{"compound": "Sn₃Te₃Se", "space_group": "#11", "system": "119Sn Mössbauer spectrum", "method": "r²SCAN+rVV10", "mean isomer shift against CaSnO3 or SnO2 [mm/s]": 2.97}